Computed values

formula	space group	case	functional	electron effective mass m* [m_0]
monoclinic SnGa4Se7 (tin gallium selenide)	Pc	ε_[001] = +1%, uniaxial	DFT (r2SCAN)	0.29